DFT results

crystal  case  method  remark  mean cation Bader charge in cation plane 7 [e]  mean cation Bader charge in cation plane 8 [e]
shorted FeCAP made of (001)-oriented Pca21 Hf0.5Zr0.5O2 and (111)-oriented, titanium-terminated TiN electrodes  8 cation planes thick, ordered alloy, rock-salt TiN strained to fit the film, abrupt single-domain model, polarization counted from cubic fluorite, polarized from bottom to top, with one O vacancy between cation planes 2 and 3 from the bottom, on a site that is threefold in the bulk, one per 79 Å², neutral cell, planes counted from the interface that the polarization points away from  r²SCAN+rVV10  not checked against measurements; the film became distorted at an interface  2.54  1.96